Computed values

strontium indate (Fd-3m), nitrogen on the oxygen site, 1 out of 16 by SCAN+rVV10 (remark: doubtful: it includes the strain energy of another functional's geometry) -> substitution energy 4.98 eV
α-silicon nitride (P31c), selenium on the silicon site (site 1 of 2), 1 out of 12 by DFT-PBEsol -> substitution energy 7.55 eV
HgZnTe2 (P2), lithium on the zinc site (site 2 of 2), 1 out of 6 by SG4 (remark: doubtful: it includes the strain energy of another functional's geometry) -> substitution energy -0.23 eV
scheelite lutetium orthovanadate, strontium on the lutetium site, 1 out of 4 by r2SCAN+D3(BJ) -> substitution energy 4.34 eV
K5AuBi2 (R-3m), cesium on the potassium site (next to 6 Bi and 8 K), 1 out of 20 by SCAN (remark: doubtful: it includes the strain energy of another functional's geometry) -> substitution energy 0.00 eV
W2Si (I4/mcm), tin on the silicon site, 1 out of 8 by PET-OMat-S (machine-learned potential) -> substitution energy 4.04 eV
La4Ge2As (I-42d), gallium on the germanium site, 1 out of 8 by PET-OMat-S (machine-learned potential) -> substitution energy 0.88 eV
B20 nickel monosilicide (P213), magnesium on the nickel site, 1 out of 16 by DFT (LDA) (remark: doubtful: it includes the strain energy of another functional's geometry) -> substitution energy 3.00 eV
Hf3Ge2 (P4/mbm), bismuth on the hafnium site (4-fold site), 1 out of 18 by r2SCAN+SOC (remark: doubtful: it includes the strain energy of another functional's geometry) -> substitution energy 3.27 eV
C15 ScNi2, zirconium on the scandium site, 1 out of 8 by DFT-r2SCAN -> substitution energy 0.22 eV
MgZnRhO4 (Imma), boron on the zinc site, 1 out of 4 by DFT-HSE06 -> substitution energy -1.71 eV
wolframite-type indium tantalate, niobium on the indium site, 1 out of 4 by DFT-r2SCAN -> substitution energy -0.76 eV
In6PAs2Sb3 (P3m1), germanium on the arsenic site (site 2 of 2), 1 out of 6 by vdW-DF-cx (remark: doubtful: it includes the strain energy of another functional's geometry) -> substitution energy 0.81 eV
β1-Cu3Al (Fm-3m), mercury on the aluminum site, 1 out of 8 by DFT-HSE06 (remark: doubtful: it includes the strain energy of another functional's geometry) -> substitution energy 1.11 eV
A15 V3Pt (Pm-3n), cobalt on the vanadium site, 1 out of 24 by SevenNet-l3i5 (machine-learned potential) -> substitution energy 0.13 eV
ScSbSeTe2, As substituting for Se in a sheet, 1 in 4 by PET-OMAD-S (machine-learned potential) -> substitution energy 1.49 eV
γ-germanium nitride, rhodium on the germanium site (4-fold site), 1 out of 12 by DFT-r2SCAN -> substitution energy 3.78 eV
TiCu2Al (P63/mmc), platinum on the copper site, 1 out of 16 by DFT-r2SCAN -> substitution energy -1.62 eV
Cu2HgSnS2Te2 (C2), zinc on the copper site, 1 out of 8 by DFT-r2SCAN -> substitution energy -0.20 eV
ZrTi4Co (P4/mmm), tantalum on the zirconium site, 1 out of 4 by DFT-HSE06 -> substitution energy 0.15 eV
InBiO4 (P2/c), Ga substituting for In, 1 in 4 by MS2 (remark: doubtful: it includes the strain energy of another functional's geometry) -> substitution energy -0.16 eV
SnGe5 (Pmm2), antimony on the germanium site (site 4 of 7), 1 out of 20 by DFT-r2SCAN -> substitution energy 0.76 eV
BaScAs (P4/nmm), lead on the arsenic site, 1 out of 8 by optB86b-vdW (remark: doubtful: it includes the strain energy of another functional's geometry) -> substitution energy 2.01 eV
Sc2InN3 (Pmmm), cadmium on the indium site, 1 out of 4 by optB86b-vdW (remark: doubtful: it includes the strain energy of another functional's geometry) -> substitution energy 1.53 eV
Mg3V2O8 (Cmce), Ca substituting for Mg (site 2 of 2), 1 in 6 by DFT-HSE06 -> substitution energy -0.41 eV
tantalum disilicide (P3112), iridium on the silicon site, 1 out of 18 by DFT-PBEsol -> substitution energy 1.29 eV
aluminum diboride (P6/mmm), zinc on the aluminum site, 1 out of 8 by DFT-HSE06 (remark: doubtful: it includes the strain energy of another functional's geometry) -> substitution energy 0.65 eV
D022 titanium trialuminide (I4/mmm), tin on the titanium site, 1 out of 9 by DFT-r2SCAN -> substitution energy 3.48 eV
tantalum diselenide (P-6m2), antimony on the tantalum site (site 1 of 3), 1 out of 12 by SevenNet-0 (machine-learned potential) (remark: doubtful: it includes the strain energy of another functional's geometry) -> substitution energy 2.27 eV
α-silver aluminate, cadmium on the silver site, 1 out of 7 by DFT-PBEsol -> substitution energy 0.20 eV
InGaAs2 (Pmm2), S substituting for As (next to 3 Ga and 1 In), 1 in 12 by r2SCAN+SOC (remark: doubtful) -> substitution energy 0.31 eV
SnGe5SeTe5 (P1), antimony on the tin site, 1 out of 4 by DFT-HSE06 (remark: doubtful: it includes the strain energy of another functional's geometry) -> substitution energy 1.31 eV